Simulation summary

Within r2SCAN, Na2CdF4 (Cmmm) is found to have a formation energy of -2.69 eV per atom.
Y3CHSe2 (P63/mmc) was studied in r2SCAN, where its formation energy equals -1.51 eV per atom.
Within PBE, As5O6F3 (R3) is found to have a formation energy of -1.45 eV per atom.
Cs2CuInCl6 (Fm-3m) was studied in r2SCAN+rVV10, where its formation energy equals -1.72 eV per atom.
Within PBE, BaMn3S4 (P2/c) is found to have a formation energy of -1.05 eV per atom.
NaFe3TiO7 (C2) was studied in r2SCAN+U, where its formation energy equals -2.09 eV per atom.
KAu3Sn3 (Pmmn) was studied in PBE, where its formation energy equals -0.29 eV per atom.
BaAuAlSi2 (Imm2) was studied in r2SCAN, where its formation energy equals -0.44 eV per atom.
Tl4HgTe2Se (Iba2) was studied in r2SCAN+rVV10, where its formation energy equals -0.30 eV per atom.
Within r2SCAN, monazite-type SrSeO4 is found to have a formation energy of -1.86 eV per atom. Experiment gives SrSeO4 (P21/c) a formation enthalpy of -1143 kJ/mol (298 K).
BaMn4Sn2 (P42/mnm) was studied in r2SCAN, where its formation energy equals -0.20 eV per atom.
BiIrSe (Pca21) was studied in r2SCAN, where its formation energy equals -0.31 eV per atom.